Computed values

cubic boron arsenide, +3% biaxial strain in (001), no Poisson relaxation by GLLB-SC → average electron effective mass 0.30 m0
ordered In₀.₂₅Sc₀.₂₅Al₀.₅N (I-4) by PBEsol → average electron effective mass 0.31 m0
ordered Sc₀.₅Al₀.₅N (P-4m2) by GLLB-SC → average electron effective mass 0.70 m0
w-BN (P63mc), +1.6% biaxial strain in the (11-20) plane, other dimensions held by PBEsol → average electron effective mass 0.42 m0
BGaP2 (P-4m2) by PBE → average electron effective mass 0.26 m0
antifluorite sodium selenide (Fm-3m) by TASK → average electron effective mass 0.33 m0
rutile tin dioxide by PBEsol → average electron effective mass 0.17 m0 [measured: electron mass = 0.3 m_e (density-of-states)]
ordered Cd₀.₂₅Zn₀.₇₅O (P-43m) by MS2 (remark: doubtful: the gap is so narrow that the bands may be inverted) → average electron effective mass 0.06 m0